DFT results

Formula	Space group	Case	Theory	Remark	Result
electron-induced dipolar dissociation of gaseous TaCl4(NC4H8) into Cl⁻ and TaCl3(NC4H8)⁺	-	ligand: pyrrolidino	r2SCAN-D4//ωB97X-D3(BJ)	not checked against measurements	thermodynamic threshold (T = 0 K) 6.57 eV
erbium-doped Hf0.5Zr0.5O2 in the polar Pca2_1 phase, Er on 12.5% of cation sites with compensating V_O on 3.12% of O sites	-	mechanically free, single Hf14Zr14Er4O62 SQS, monodomain, long axis as 1, polarization as 3, sign of P taken from the fluorite reference	r2SCAN+rVV10	not checked against measurements	elastic constant C44 74 GPa; elastic constant C55 64 GPa; elastic constant C66 100 GPa
clean Ru(0001)	-	C atom (bonded to 2 H and 2 C; one of 2 alike) of intact adsorbed (benzene)(1,3-cyclohexadiene)ruthenium, areal coverage of 0.99 per square nanometer	PBEsol ΔSCF on r2SCAN+rVV10 geometries	its lab check passed, but had no case like this; partly dissociated, with a bond stretched by over 18%; at best metastable, as a reacted form is lower; the hole is probably overscreened in this small cell; a charge-transfer final state, so the main line may lie higher	C 1s core-level binding energy (CLBE, Fermi-level reference, aligned to one measured peak) 284.96 eV
Si-I	-	Se_Si, charge +1, spin 1/2, about Td symmetry, nucleus: Si with 4 Si at 2.36 Å, 5.92 Å from the atom with the most spin, mean of 24 alike	DD-PBE0 on HSE06 geometries	-	integrated spin magnetization in the atom's Voronoi volume 0.001 electrons
hydroxylated α-cristobalite SiO2(101) (single silanols, 4.9 OH/nm²)	-	band of the bend of OH bonded to Hf and Si (mixed with the bend of OH bonded to Si; motion of the slab's own bonds; the higher in wavenumber of 2 such; 2 modes per cell) at the reacting site before the step Hf-O-H* + HfCl4 → Hf-O-HfCl3* + HCl (earlier: HfCl4 binds at O-H and loses Cl as HCl, then H2O replaces the grafted group's Cl with OH, releasing HCl (three times)), 1.6 nm² surface cell	rev-vdW-DF2	such values missed their lab check in r2SCAN+rVV10	intensity-weighted mean harmonic frequency 981 1/cm
aqueous cleavage of the Si-O bond of Si(CH3)2-O in the ring Si(CH3)2O(SiH2O)2 (a cluster model of a low-k organosilicate) by water	-	direct mechanism in pure water, no adduct, 3 extra explicit H2O	LC-ωPBE-D3(BJ)/SMD//B3LYP-D4	this method missed its lab check	Gibbs free energy of activation ΔG‡ at 25 °C for the greatest climb from the reactants or any previously reached minimum 133.0 kJ mol⁻¹; per-bond log10 TST rate (rate in s⁻¹) in water alone at T = 25 °C -10.5
m-HfO2	-	Se_O, Wyckoff position 4e, coordinated by 3 Hf and 1 O at 2.19 Å on average, chemical potentials chosen to minimize the formation energy, μ_Se = 0 eV and μ_O = -3.38 eV referenced to the elements	r2SCAN with HSE06 band edges	not checked against measurements	defect formation energy at the valence band maximum (q = +3) -2.28 eV; defect formation energy at the valence band maximum (q = +2) -1.01 eV; defect formation energy at the valence band maximum (q = +1) 1.38 eV; defect formation energy at the valence band maximum (q = 0) 3.36 eV; defect formation energy at the valence band maximum (q = -1) 9.06 eV; defect formation energy at the valence band maximum (q = -2) 14.41 eV
low-density a-InGaZnO4 model with ρ = 4.75 g·cm⁻³	-	O atom (bonded to 1 Ga and 3 Zn; 3.02 Å from the defect) at interstitial H (charge -1; as H on metal; nearest metals Ga at 1.6 Å, Zn at 2.1 Å, Ga at 3.2 Å, Zn at 3.4 Å and In at 3.7 Å)	HSE06 on r2SCAN geometries	such values missed their lab check; a learned potential made the glass; usually not the lowest form at this charge	¹⁷O C_Q 1.70 MHz
Cl* on Si-precovered, Ni/Si-terminated NiSi(111) (13.0 Si*/nm²)	-	supercell area of 1.16 nm²	optB88-vdW//rev-vdW-DF2	the same calculation in rev-vdW-DF2 missed its lab check on clean surfaces	adsorption energy E_ads (negative = bound) -3.65 eV; change in E_ads with respect to the pristine surface (positive = less strongly bound) 0.16 eV
initially bare Al(111), after adsorbing 3.6 Br per nm²	-	reaction Br(g) → Br(surface), 0.83 nm² cell	RPBE//r2SCAN+rVV10	r2SCAN+rVV10 missed its lab check	avg. reaction energy, zero to current coverage -2.53 eV
orthorhombic Ta3N5	-	Zr_Ta, Wyckoff position 4c, coordinated by 6 N at an average distance of 2.08 Å	DD-RSH-CAM	less sure for a partly filled d or f shell; this method missed its lab check	(+3/-1) level relative to the valence band maximum 0.86 eV; (+3/-1) level's depth below the conduction band minimum 1.44 eV
gaseous diethylamine (HNEt2)	-	C atom (bonded to 2 H, N and C; one of 2 alike), isolated gas-phase molecule	HSE06 ΔSCF on r2SCAN+rVV10 geometries	-	C 1s core-electron binding energy (CEBE) relative to vacuum after calibration to a single measured line 291.27 eV; C 1s XPS peak shift in binding energy, referenced to C with 4 bonded H neighbours in CH4 vapour 0.43 eV
(001) slab in vacuum with 6 cation layers cleaved from bulk θ-Al2O3 (space group C2/m)	-	Miller indices referred to a 11.8 × 2.9 × 5.6 Å cell, 2×1 surface cell, 3 H2O adsorbed per 34 Å² cell on each surface	r2SCAN+rVV10	not checked against measurements; some molecules are loosely bound and turn easily; sensitive to the arrangement of H	cation layer 1–2 spacing change vs. bulk (layer 1 on the higher-E_vac side) 0.2 %; cation layer 2–3 spacing change vs. bulk (layer 1 on the higher-E_vac side) 0.1 %; cation layer 3–4 spacing change vs. bulk (layer 1 on the higher-E_vac side) 0.0 %; cation layer 4–5 spacing change vs. bulk (layer 1 on the higher-E_vac side) 0.1 %; cation layer 5–6 spacing change vs. bulk (layer 1 on the higher-E_vac side) 0.2 %
Si2N2O	Cmc21, orthorhombic	O_N, charge -2, spin 1/2, about C1 symmetry, nucleus: N with 3 Si at 1.71 to 1.82 Å, 1.82 Å from the atom with the most spin	DD-PBE0 on HSE06 geometries	this charge is never the stable one	¹⁴N isotropic hyperfine coupling constant 36.7 MHz; nitrogen-14 anisotropic hyperfine parameter (A∥ − a)/2 1.95 MHz; quadrupolar coupling constant C_Q for nitrogen-14 -2.08 MHz; integrated spin magnetization in the atom's Voronoi volume 0.050 electrons
amorphous In-Ga-Zn oxide (In:Ga:Zn = 2:1:1)	-	O atom (bonded to 1 In, 1 Ga and 1 Zn at 1.88 to 2.09 Å), defect-free, quenched sample 5	LAK on r2SCAN geometries	such values missed their lab check; a learned potential made the glass	¹⁷O C_Q 5.02 MHz
aqueous oxidation of the Si-H bond of Si(SiH3)(NH2)(OH)-H (a cluster model of silicon with nitrogen) by HO2⁻	-	3 additional explicit water molecules, 1 M etchant, stepwise oxidation	r2SCAN-D4/SMD//B3LYP-D4	this method missed its lab check; the change with temperature is unreliable; probably overstates the barrier, as another protonated group would leave first	base-10 logarithm of the per-bond Eyring rate in s⁻¹ at 80 °C and an etchant concentration of 1 mol L⁻¹ 7.9
the reaction MoCp2* → Mo(Cp)* + (Cp)* on Mo(321)	-	-	optB88-vdW//rev-vdW-DF2	this method puts whole depositions too far uphill	energy change of the surface reaction, each species adsorbed on its own -0.51 eV
gas-phase oxidative addition Ir(MeCp) + Si2H6 → Ir(MeCp)(SiH3)2	-	-	r2SCAN-D4//ωB97X-D3(BJ)	the same calculation in ωB97M-V missed its lab check on transition metals' reaction enthalpies; strong spin-orbit coupling is left out	molar reaction enthalpy Δ_rH at T = 298 K -355.3 kJ mol⁻¹
breakup of surface-bound SiBr3I into surface-bound SiBr2I and Br fragments on (021)-oriented, Si-terminated C49 TiSi2 (crystal axes chosen so that a < c < b)	-	-	optB88-vdW//rev-vdW-DF2	the same calculation in rev-vdW-DF2 missed its lab check	intrinsic activation energy of the surface step, from the adsorbed reactant 0.21 eV; energy of the activated complex relative to the reactant in the gas phase -0.48 eV
amorphous In-Ga-Zn-O (In:Ga:Zn = 4:2:3)	-	Zn atom (bonded to 4 O at 1.87 to 2.13 Å), undefected host, quenched structure no. 6	r2SCAN with semicore states	such values missed their lab check; a learned potential made the glass	C_Q (e²qQ/h) of ⁶⁷Zn 37.2 MHz
5-atom Cu cluster on β-Si3N4(0001) with 6.0 Si-H and 6.0 NH per nm²	-	adsorbed without reacting with the surface	DFT (PBEsol)	the same calculation in r2SCAN+rVV10 missed its lab check; rests on an intact structure that is metastable against reacting with the surface; the flat form may be barely stable, or a saddle; the flat form isn't level	energy of the heaped or upright form less the flat-lying form -0.71 eV
AlN	P63mc, hexagonal	ordered alloy with Ca on 1 of 8 Al sites, wurtzite structure, neutral Al7CaN8 cell of symmetry Cm, in tension along [0001], other stresses relaxed	DFT (r2SCAN)	the cell distorts with no load, and only one orientation of that was followed	transverse strain along [-12-10] at 1% tensile strain -0.2 %; transverse strain along [-12-10] at 2.5% tensile strain -0.5 %; transverse strain along [-12-10] at 5% tensile strain -0.9 %; transverse strain along [-12-10] at 7.5% tensile strain -1.2 %; transverse strain along [-12-10] at 10% tensile strain -1.6 %; transverse strain along [-12-10] at 11.7% tensile strain -1.7 %
transition state of the gas-phase silylation Rh(acac)(cod) + SiH4 → Rh(SiH3)(cod) + Hacac	-	singlet path, step 2 of 2; Hacac: acetylacetone (enol), acac: acetylacetonate, cod: 1,5-cyclooctadiene	ωB97X-D3(BJ)	-	d(Rh–O) for the bond broken by the reaction 2.01 Å; rhodium-oxygen bond order from Mayer analysis for the bond that the reaction breaks 0.44; d(H–Si) for the bond broken by the reaction 2.25 Å; hydrogen-silicon bond order from Mayer analysis for the bond that the reaction breaks 0.12; Rh-Si internuclear distance for the bond formed in going from reactants to products 2.28 Å; rhodium-silicon bond order from Mayer analysis for the bond that the reaction forms 0.94
the reaction Al(C2H5)Br* → AlBr* + C2H5* on Al-terminated Al3Ti(110)	-	-	harmonic transition-state theory on r2SCAN+rVV10//rev-vdW-DF2	the same calculation in rev-vdW-DF2 missed its lab check on barriers	log₁₀ of the forward rate constant k_f (s⁻¹) at 200 °C 7.8; log₁₀ of the forward rate constant k_f (s⁻¹) at 300 °C 8.7; log₁₀ of the forward rate constant k_f (s⁻¹) at 400 °C 9.2; common logarithm of the rate constant of the back reaction in s⁻¹ per site, at 300 °C and unit coverages 12.9